Computed values

Calculations on a slab cut parallel to the (001) plane of Zr2C (dizirconium carbide) (~9 Å thick) with r2SCAN yield a work function of 3.53 eV.
With HSE06+D3(BJ), we obtain for an atomically thin sheet of trigonal HfTi2Te6 [P-31m, No. 162] (1-layer-thick film) (remark: doubtful) a work function of 4.71 eV.
Calculations on the (111) surface of cubic Co (cobalt) [Fm-3m, No. 225] (4.0 Å thin film) with LDA yield a work function of 5.44 eV. As measured, Co (fcc, Fm-3m) has a work function of 5 eV.
With BEEF-vdW, we obtain for tetragonal ZrPd5Zn4 (101) [P4/mmm, No. 123] (11.8 Å thin film) a work function of 4.39 eV.